DFT results

At the vdW-DF-cx level, Sn replacing Zr (SnZr) in HfZrCN (R3m, rhombohedral) (1 in 7) shows a density of states within about 0.4 eV of the Fermi energy of 0.253 states/eV per atom.
At the PBE level, Hf5ZrAl2N2 (Cm, monoclinic) shows a density of states within about 0.4 eV of the Fermi energy of 0.483 states/eV per atom.
According to PBEsol, the neutral Si vacancy (VSi) (10-fold site) in IrCoSi4 (R-3m, rhombohedral) (24-atom cell) has a density of states within about 0.4 eV of the Fermi energy of 0.437 states/eV per atom.
At the PBE+D3(BJ) level, Sb replacing Nb (SbNb) in NbWS4 (P-6m2, hexagonal) (1 in 4) shows a density of states within about 0.4 eV of the Fermi energy of 0.246 states/eV per atom.